Simulation summary

r²SCAN-L predicts that the ScAgSe2 (001) surface (P212121) (19.6 Å film) (remark: doubtful: it includes the strain energy of another functional's geometry) has a specific surface energy of 0.5 J m-2. DFT-LDA predicts that the Zr2TiGeO8 (010) surface (Imm2) (9.9 Å film) (remark: doubtful: it includes the strain energy of another functional's geometry) has a specific surface energy of 1.0 J m-2. MACE-MPA-0 (machine-learned potential) predicts that the AuAgCuIn3 (110) surface (C2/m) (4.7 Å film) has a specific surface energy of 0.4 J m-2. DFT (PBEsol) gives the Ti4SiC2S (11-20) surface (P-6m2) (6.2 Å film) a specific surface energy of 2.6 J m-2. hybrid DFT (HSE06) gives the Bi2SSe2 (001) surface (Pnma) (17.3 Å film) a specific surface energy of 0.2 J m-2. DFT (PBEsol) gives the Ga5N2PAs2 (11-20) surface (R3m) (7.3 Å film) a specific surface energy of 0.3 J m-2. DFT (PBEsol) predicts that the Mg2RhAu (110) surface (P4/mmm) (13.7 Å film) has a specific surface energy of 1.3 J m-2. PET-OMat-S (machine-learned potential) predicts that the (11-20) surface of EuCdPb (P63mc) (5.0 Å film) has a specific surface energy of 0.6 J m-2. DFT (PBEsol) gives the (100) surface of BaPtNiAl5 (Imm2) (6.2 Å film) a specific surface energy of 1.3 J m-2. BEEF-vdW predicts that the FeNiSe4 (001) surface (P21/c) (11.5 Å film) (remark: doubtful: it includes the strain energy of another functional's geometry) has a specific surface energy of 0.4 J m-2. HSEsol predicts that the Mg3La3Pt2Pd (10-10) surface (P-62m) (13.2 Å film) (remark: doubtful: it includes the strain energy of another functional's geometry) has a specific surface energy of 1.1 J m-2. SCAN+rVV10 predicts that the rutile molybdenum dioxide (110) surface (10.4 Å film) (remark: doubtful: it includes the strain energy of another functional's geometry) has a specific surface energy of 1.9 J m-2. DFT (PBEsol) predicts that the Sr2TeBr2 (11-20) surface (P-3m1) (4.7 Å film) has a specific surface energy of 0.4 J m-2. hybrid DFT (HSE06) predicts that the Y3Ni2CuAl3 (10-10) surface (P-62m) (18.1 Å film) (remark: doubtful: it includes the strain energy of another functional's geometry) has a specific surface energy of 1.6 J m-2. MS1 predicts that the (001) surface of SrPtGe (P213) (13.2 Å film) (remark: doubtful: it includes the strain energy of another functional's geometry) has a specific surface energy of 1.1 J m-2. rMS-RPBEl predicts that the WP4 (001) surface (C2/c) (8.1 Å film) (remark: doubtful: it includes the strain energy of another functional's geometry) has a specific surface energy of 1.0 J m-2.